Compound; Space group; Theory; Magnetic moment per atom [μB/atom]
FrAmS2; R-3m, No. 166; r²SCAN+rVV10; 1.50
Cs2RbCo2F7; Imm2, No. 44; r²SCAN+U; 0.00
CePt3Si; P4mm; r²SCAN; 0.00
Ni5Rh5Pt2; C2/m, No. 12; r²SCAN; 0.82
MnPd2O6; P-31m, No. 162; r²SCAN+rVV10; 0.33
Cs2PuBr4F2; C2/m, No. 12; r²SCAN+rVV10; 0.44
Li2AgCrCl6; R3; r²SCAN+U; 0.30
HgOs2F11; C2/m, No. 12; r²SCAN; 0.00